DFT results

Os2TaAl (331) surface (Fm-3m, cubic) | DFT-r2SCAN | specific surface energy: 3.49 J/m²
Rh4Ir2AsP2 (I4mm) | DFT-PBEsol | heat of formation: -0.55 eV per atom